DFT results

* amorphous oxide of Ga and Zn in the atomic ratio 5:1, O atom (neighbours Ga at 1.86 Å (which has 4 O), Ga at 1.93 Å (4 O), Zn at 2.11 Å (4 O); 2.71 Å from the defect) at an O vacancy (charge +1; the missing O was bonded to 3 Ga; nearest metals Ga at 1.9 Å, Ga at 2.1 Å, Ga at 2.2 Å, Zn at 2.9 Å and Ga at 3.0 Å): r²SCAN (remark: not checked against measurements; a learned potential made the glass; it may ionize in a larger cell; this form is never the stable one in HSE06) oxygen-17 isotropic hyperfine coupling (HFC) -138 MHz, ¹⁷O HFC tensor principal value of least magnitude -130 MHz, oxygen-17 principal hyperfine parameter A of intermediate magnitude -130 MHz, largest-magnitude ¹⁷O A-tensor principal component -156 MHz
* amorphous phase of In-Ga-Zn-O with 3:1:2 cation stoichiometry, O atom (neighbours Ga at 1.86 Å (which has 4 O), Zn at 1.87 Å (4 O), In at 2.16 Å (5 O); 3.18 Å from the defect) at an O vacancy (charge +1; the missing O was bonded to 1 In and 2 Zn; nearest metals In at 2.0 Å, Zn at 2.1 Å, Zn at 2.2 Å, In at 3.3 Å and Ga at 3.5 Å): LAK on r²SCAN geometries (remark: not checked against measurements; a learned potential made the glass; this form is never the stable one in HSE06) oxygen-17 isotropic hyperfine coupling (HFC) -46.1 MHz, ¹⁷O HFC tensor principal value of least magnitude -32.3 MHz, oxygen-17 principal hyperfine parameter A of intermediate magnitude -32.5 MHz, largest-magnitude ¹⁷O A-tensor principal component -73.6 MHz
* amorphous oxide of Ga and Zn in the atomic ratio 2:1, O atom (neighbours Ga at 1.85 Å (which has 4 O), Zn at 1.91 Å (4 O), Ga at 1.92 Å (5 O); 2.63 Å from the defect) at an O vacancy (charge +1; the missing O was bonded to 3 Ga; nearest metals Ga at 1.9 Å, Ga at 2.1 Å, Ga at 2.4 Å, Ga at 2.8 Å and Zn at 3.1 Å): HSE06 on r²SCAN geometries (remark: not checked against measurements; a learned potential made the glass; this form is never the stable one in HSE06) oxygen-17 isotropic hyperfine coupling (HFC) -41.1 MHz, ¹⁷O HFC tensor principal value of least magnitude -28.3 MHz, oxygen-17 principal hyperfine parameter A of intermediate magnitude -28.6 MHz, largest-magnitude ¹⁷O A-tensor principal component -66.4 MHz
* a-InGaZnO4 at a low density of 4.75 g/cm³, O atom (neighbours Ga at 1.83 Å (which has 3 O), In at 2.12 Å (5 O), In at 2.14 Å (6 O); 2.92 Å from the defect) at an O vacancy holding one H (charge 0; as H on metal; the missing O was bonded to 2 Ga and 1 Zn; nearest metals Zn at 1.7 Å, Ga at 1.7 Å, Ga at 2.7 Å, Ga at 3.6 Å and In at 3.8 Å): LAK on r²SCAN geometries (remark: not checked against measurements; a learned potential made the glass; it may ionize in a larger cell; this form is never the stable one in HSE06) oxygen-17 isotropic hyperfine coupling (HFC) -63.1 MHz, ¹⁷O HFC tensor principal value of least magnitude -54.8 MHz, oxygen-17 principal hyperfine parameter A of intermediate magnitude -55.2 MHz, largest-magnitude ¹⁷O A-tensor principal component -79.4 MHz
* amorphous oxide of Ga and Zn in the atomic ratio 1:1, O atom (neighbours Ga at 1.85 Å (which has 4 O), Ga at 1.87 Å (3 O), Ga at 2.00 Å (5 O); 2.74 Å from the defect) at an O vacancy (charge +1; the missing O was bonded to 3 Ga; nearest metals Ga at 1.6 Å, Ga at 1.9 Å, Ga at 2.7 Å, Zn at 3.2 Å and Zn at 3.2 Å): r²SCAN (remark: not checked against measurements; a learned potential made the glass; this form is never the stable one in HSE06) oxygen-17 isotropic hyperfine coupling (HFC) -56.4 MHz, ¹⁷O HFC tensor principal value of least magnitude -39.3 MHz, oxygen-17 principal hyperfine parameter A of intermediate magnitude -39.8 MHz, largest-magnitude ¹⁷O A-tensor principal component -90.2 MHz
* amorphous phase of In-Ga-Zn-O with 1:3:2 cation stoichiometry, O atom (neighbours Ga at 1.83 Å (which has 4 O), Ga at 1.89 Å (3 O), Ga at 1.91 Å (5 O); 2.71 Å from the defect) at an O vacancy holding one H (charge 0; as H on metal; the missing O was bonded to 3 Ga; nearest metals Ga at 1.7 Å, Ga at 2.0 Å, Ga at 2.1 Å, Ga at 3.4 Å and Ga at 3.6 Å): HSE06 on r²SCAN geometries (remark: not checked against measurements; a learned potential made the glass; this form is never the stable one in HSE06) oxygen-17 isotropic hyperfine coupling (HFC) -38.5 MHz, ¹⁷O HFC tensor principal value of least magnitude -31.3 MHz, oxygen-17 principal hyperfine parameter A of intermediate magnitude -31.5 MHz, largest-magnitude ¹⁷O A-tensor principal component -52.7 MHz
* amorphous phase of In-Ga-Zn-O with 1:1:2 cation stoichiometry, O atom (neighbours Ga at 1.87 Å (which has 3 O), Zn at 1.95 Å (4 O), Zn at 2.07 Å (4 O), In at 2.31 Å (6 O); 3.16 Å from the defect) at an O vacancy (charge +1; the missing O was bonded to 1 Ga and 2 Zn; nearest metals Ga at 1.8 Å, Zn at 2.0 Å, Zn at 2.4 Å, Zn at 3.5 Å and Zn at 3.7 Å): r²SCAN (remark: not checked against measurements; a learned potential made the glass; this form is never the stable one in HSE06) oxygen-17 isotropic hyperfine coupling (HFC) -42.8 MHz, ¹⁷O HFC tensor principal value of least magnitude -32.4 MHz, oxygen-17 principal hyperfine parameter A of intermediate magnitude -32.7 MHz, largest-magnitude ¹⁷O A-tensor principal component -63.3 MHz
* amorphous phase of In-Ga-Zn-O with 1:3:6 cation stoichiometry, O atom (neighbours Ga at 1.88 Å (which has 3 O), Zn at 2.04 Å (4 O), Zn at 2.10 Å (4 O), Zn at 2.16 Å (5 O); 3.1 Å from the defect) at an O vacancy (charge +1; the missing O was bonded to 1 Ga and 2 Zn; nearest metals Zn at 1.7 Å, Ga at 1.7 Å, Zn at 2.3 Å, Zn at 2.6 Å and Ga at 3.3 Å): HSE06 on r²SCAN geometries (remark: not checked against measurements; a learned potential made the glass; this form is never the stable one in HSE06) oxygen-17 isotropic hyperfine coupling (HFC) -30.9 MHz, ¹⁷O HFC tensor principal value of least magnitude -17.7 MHz, oxygen-17 principal hyperfine parameter A of intermediate magnitude -18.1 MHz, largest-magnitude ¹⁷O A-tensor principal component -56.8 MHz
* amorphous phase of In-Ga-Zn-O with 5:1:6 cation stoichiometry, O atom (neighbours Zn at 1.98 Å (which has 4 O), Zn at 2.00 Å (4 O), In at 2.14 Å (4 O), In at 2.23 Å (6 O); 3.18 Å from the defect) at an O vacancy (charge +1; the missing O was bonded to 2 In and 2 Zn; nearest metals In at 1.7 Å, In at 2.1 Å, Zn at 2.4 Å, Zn at 2.7 Å and Zn at 2.9 Å): LAK on r²SCAN geometries (remark: not checked against measurements; a learned potential made the glass; it may ionize in a larger cell; this form is never the stable one in HSE06) oxygen-17 isotropic hyperfine coupling (HFC) -50.1 MHz, ¹⁷O HFC tensor principal value of least magnitude -38.7 MHz, oxygen-17 principal hyperfine parameter A of intermediate magnitude -38.8 MHz, largest-magnitude ¹⁷O A-tensor principal component -72.9 MHz
* amorphous In-Ga-Zn oxide (In:Ga:Zn = 2:3:1), O atom (neighbours Ga at 1.84 Å (which has 3 O), In at 2.09 Å (5 O), In at 2.15 Å (6 O); 3.53 Å from the defect) at an O vacancy holding one H (charge 0; as H on metal; the missing O was bonded to 1 In and 2 Ga; nearest metals Ga at 1.9 Å, In at 1.9 Å, Ga at 2.1 Å, Ga at 3.1 Å and Ga at 3.6 Å): LAK on r²SCAN geometries (remark: not checked against measurements; a learned potential made the glass; this form is never the stable one in HSE06) oxygen-17 isotropic hyperfine coupling (HFC) -41.6 MHz, ¹⁷O HFC tensor principal value of least magnitude -30.1 MHz, oxygen-17 principal hyperfine parameter A of intermediate magnitude -30.5 MHz, largest-magnitude ¹⁷O A-tensor principal component -64.3 MHz
* amorphous oxide of In and Zn in the atomic ratio 1:2, O atom (neighbours Zn at 1.97 Å (which has 4 O), Zn at 2.03 Å (5 O), In at 2.18 Å (5 O), In at 2.26 Å (6 O); 2.44 Å from the defect) at interstitial H (charge 0; as H on metal; nearest metals Zn at 1.7 Å, Zn at 1.8 Å, In at 2.3 Å, In at 2.7 Å and Zn at 3.5 Å): HSE06 on r²SCAN geometries (remark: a learned potential made the glass; this form is never the stable one in HSE06) oxygen-17 isotropic hyperfine coupling (HFC) -25.3 MHz, ¹⁷O HFC tensor principal value of least magnitude -12.2 MHz, oxygen-17 principal hyperfine parameter A of intermediate magnitude -12.3 MHz, largest-magnitude ¹⁷O A-tensor principal component -51.3 MHz
* amorphous oxide of In and Zn in the atomic ratio 1:5, O atom (neighbours Zn at 1.93 Å (which has 4 O), In at 2.09 Å (5 O), In at 2.13 Å (4 O), Zn at 2.35 Å (5 O); 3.63 Å from the defect) at an O vacancy holding one H (charge 0; as H on metal; the missing O was bonded to 2 In and 1 Zn; nearest metals In at 2.3 Å, Zn at 2.5 Å, Zn at 2.6 Å, In at 2.7 Å and In at 2.8 Å): LAK on r²SCAN geometries (remark: not checked against measurements; a learned potential made the glass; the structure isn't a minimum in HSE06; this form is never the stable one in HSE06) oxygen-17 isotropic hyperfine coupling (HFC) -42.9 MHz, ¹⁷O HFC tensor principal value of least magnitude -33.6 MHz, oxygen-17 principal hyperfine parameter A of intermediate magnitude -33.8 MHz, largest-magnitude ¹⁷O A-tensor principal component -61.3 MHz
* amorphous phase of In-Ga-Zn-O with 1:4:1 cation stoichiometry, O atom (neighbours Ga at 1.86 Å (which has 5 O), Ga at 1.96 Å (5 O), Zn at 2.00 Å (5 O); 2.21 Å from the defect) at an O vacancy holding one H (charge 0; as H on metal; the missing O was bonded to 2 Ga; nearest metals Ga at 1.8 Å, Ga at 2.5 Å, Zn at 2.7 Å, Ga at 2.8 Å and Zn at 3.0 Å): LAK on r²SCAN geometries (remark: not checked against measurements; a learned potential made the glass; this form is never the stable one in HSE06) oxygen-17 isotropic hyperfine coupling (HFC) -78.0 MHz, ¹⁷O HFC tensor principal value of least magnitude -55.0 MHz, oxygen-17 principal hyperfine parameter A of intermediate magnitude -56.0 MHz, largest-magnitude ¹⁷O A-tensor principal component -124 MHz
* Ga2O3 in the amorphous state, O atom (neighbours Ga at 1.89 Å (which has 4 O), Ga at 1.89 Å (4 O), Ga at 1.90 Å (3 O); 5.6 Å from the defect) at an O vacancy holding one H (charge 0; as H on metal; the missing O was bonded to 3 Ga; nearest metals Ga at 1.7 Å, Ga at 1.8 Å, Ga at 2.4 Å, Ga at 3.0 Å and Ga at 3.2 Å): LAK on r²SCAN geometries (remark: not checked against measurements; a learned potential made the glass; this form is never the stable one in HSE06) oxygen-17 isotropic hyperfine coupling (HFC) -111 MHz, ¹⁷O HFC tensor principal value of least magnitude -90.0 MHz, oxygen-17 principal hyperfine parameter A of intermediate magnitude -90.0 MHz, largest-magnitude ¹⁷O A-tensor principal component -153 MHz
* amorphous phase of In-Ga-Zn-O with 2:1:1 cation stoichiometry, O atom (neighbours Ga at 1.89 Å (which has 4 O), Ga at 1.91 Å (4 O), In at 2.17 Å (5 O); 3.03 Å from the defect) at an O vacancy (charge +1; the missing O was bonded to 3 In; nearest metals In at 1.8 Å, In at 2.1 Å, In at 2.3 Å, In at 3.1 Å and Ga at 3.3 Å): r²SCAN (remark: not checked against measurements; a learned potential made the glass; it may ionize in a larger cell; this form is never the stable one in HSE06) oxygen-17 isotropic hyperfine coupling (HFC) -94.0 MHz, ¹⁷O HFC tensor principal value of least magnitude -85.0 MHz, oxygen-17 principal hyperfine parameter A of intermediate magnitude -85.0 MHz, largest-magnitude ¹⁷O A-tensor principal component -112 MHz
* amorphous oxide of In and Ga in the atomic ratio 3:1, O atom (neighbours In at 2.02 Å (which has 4 O), In at 2.10 Å (6 O), In at 2.12 Å (4 O); 3.11 Å from the defect) at an O vacancy (charge +1; the missing O was bonded to 3 In and 1 Ga; nearest metals In at 2.1 Å, In at 2.1 Å, Ga at 2.4 Å, In at 2.6 Å and In at 3.6 Å): LAK on r²SCAN geometries (remark: not checked against measurements; a learned potential made the glass; it may ionize in a larger cell; this form is never the stable one in HSE06) oxygen-17 isotropic hyperfine coupling (HFC) -45.6 MHz, ¹⁷O HFC tensor principal value of least magnitude -38.4 MHz, oxygen-17 principal hyperfine parameter A of intermediate magnitude -38.7 MHz, largest-magnitude ¹⁷O A-tensor principal component -59.9 MHz
* amorphous In-Ga-Zn oxide (In:Ga:Zn = 2:1:2), O atom (neighbours Ga at 1.84 Å (which has 3 O), In at 2.12 Å (4 O), In at 2.24 Å (6 O); 3.06 Å from the defect) at an O vacancy (charge +1; the missing O was bonded to 2 In, 1 Ga and 1 Zn; nearest metals Ga at 1.8 Å, Zn at 1.9 Å, In at 2.7 Å, In at 2.8 Å and Zn at 3.3 Å): r²SCAN (remark: not checked against measurements; a learned potential made the glass; this form is never the stable one in HSE06) oxygen-17 isotropic hyperfine coupling (HFC) -39.4 MHz, ¹⁷O HFC tensor principal value of least magnitude -28.3 MHz, oxygen-17 principal hyperfine parameter A of intermediate magnitude -28.7 MHz, largest-magnitude ¹⁷O A-tensor principal component -61.3 MHz
* amorphous oxide of In and Ga in the atomic ratio 1:5, O atom (neighbours Ga at 1.77 Å (which has 3 O), Ga at 1.78 Å (4 O); 2.85 Å from the defect) at an O vacancy holding two H (charge +1; as H2; the missing O was bonded to 1 In and 2 Ga; nearest metals Ga at 1.9 Å, Ga at 2.2 Å, In at 2.4 Å, Ga at 3.3 Å and Ga at 3.6 Å): LAK on r²SCAN geometries (remark: not checked against measurements; a learned potential made the glass; this form is never the stable one in HSE06) oxygen-17 isotropic hyperfine coupling (HFC) -31.1 MHz, ¹⁷O HFC tensor principal value of least magnitude -16.8 MHz, oxygen-17 principal hyperfine parameter A of intermediate magnitude -17.8 MHz, largest-magnitude ¹⁷O A-tensor principal component -58.6 MHz
* amorphous oxide of Ga and Zn in the atomic ratio 1:2, O atom (neighbours Zn at 1.97 Å (which has 4 O), Zn at 2.03 Å (4 O), Zn at 2.04 Å (4 O), Zn at 2.14 Å (4 O); H at 2.28 Å; 2.28 Å from the defect) with the most spin in its sphere at interstitial H (charge 0; as H on metal; nearest metals Zn at 1.7 Å, Zn at 1.8 Å, Zn at 1.9 Å, Zn at 2.8 Å and Zn at 3.5 Å): r²SCAN (remark: a learned potential made the glass; the structure isn't a minimum in HSE06; this form is never the stable one in HSE06) oxygen-17 isotropic hyperfine coupling (HFC) -59.0 MHz, ¹⁷O HFC tensor principal value of least magnitude -23.0 MHz, oxygen-17 principal hyperfine parameter A of intermediate magnitude -24.0 MHz, largest-magnitude ¹⁷O A-tensor principal component -129 MHz
* amorphous oxide of In and Ga in the atomic ratio 1:2, O atom (neighbours Ga at 1.82 Å (which has 3 O), Ga at 1.92 Å (4 O), In at 2.11 Å (6 O); 3.21 Å from the defect) at an O vacancy (charge +1; the missing O was bonded to 3 Ga; nearest metals Ga at 2.0 Å, Ga at 2.1 Å, Ga at 2.4 Å, Ga at 2.8 Å and Ga at 3.3 Å): HSE06 on r²SCAN geometries (remark: not checked against measurements; a learned potential made the glass; this form is never the stable one in HSE06) oxygen-17 isotropic hyperfine coupling (HFC) -29.1 MHz, ¹⁷O HFC tensor principal value of least magnitude -20.7 MHz, oxygen-17 principal hyperfine parameter A of intermediate magnitude -20.9 MHz, largest-magnitude ¹⁷O A-tensor principal component -45.8 MHz
* amorphous phase of In-Ga-Zn-O with 4:2:3 cation stoichiometry, O atom (neighbours In at 2.12 Å (which has 6 O), In at 2.14 Å (6 O), In at 2.18 Å (6 O); 2.84 Å from the defect) at an O vacancy (charge +1; the missing O was bonded to 2 In and 1 Ga; nearest metals Ga at 1.7 Å, In at 2.0 Å, In at 2.1 Å, In at 3.1 Å and Ga at 3.2 Å): r²SCAN (remark: not checked against measurements; a learned potential made the glass; this form is never the stable one in HSE06) oxygen-17 isotropic hyperfine coupling (HFC) -44.8 MHz, ¹⁷O HFC tensor principal value of least magnitude -36.1 MHz, oxygen-17 principal hyperfine parameter A of intermediate magnitude -36.5 MHz, largest-magnitude ¹⁷O A-tensor principal component -61.9 MHz
* amorphous phase of In-Ga-Zn-O with 1:2:1 cation stoichiometry, O atom (neighbours In at 2.07 Å (which has 5 O), In at 2.09 Å (5 O), In at 2.24 Å (5 O); 3.09 Å from the defect) at an O vacancy holding two H (charge +1; as H2; the missing O was bonded to 2 In, 1 Ga and 1 Zn; nearest metals Zn at 2.3 Å, In at 2.3 Å, In at 2.5 Å, Ga at 2.5 Å and In at 3.3 Å): r²SCAN (remark: not checked against measurements; a learned potential made the glass; this form is never the stable one in HSE06) oxygen-17 isotropic hyperfine coupling (HFC) -21.3 MHz, ¹⁷O HFC tensor principal value of least magnitude -13.1 MHz, oxygen-17 principal hyperfine parameter A of intermediate magnitude -13.4 MHz, largest-magnitude ¹⁷O A-tensor principal component -37.4 MHz
* amorphous Ga-Zn oxide (Ga:Zn = 1:5), O atom (neighbours Ga at 1.83 Å (which has 4 O), Zn at 1.91 Å (2 O), Zn at 1.95 Å (4 O); 3.79 Å from the defect) at an O vacancy holding one H (charge 0; as H on metal; the missing O was bonded to 4 Zn; nearest metals Zn at 1.7 Å, Zn at 2.1 Å, Zn at 2.2 Å, Zn at 2.7 Å and Ga at 3.2 Å): HSE06 on r²SCAN geometries (remark: not checked against measurements; a learned potential made the glass; it may ionize in a larger cell; this form is never the stable one in HSE06) oxygen-17 isotropic hyperfine coupling (HFC) -73.6 MHz, ¹⁷O HFC tensor principal value of least magnitude -67.6 MHz, oxygen-17 principal hyperfine parameter A of intermediate magnitude -68.3 MHz, largest-magnitude ¹⁷O A-tensor principal component -85.0 MHz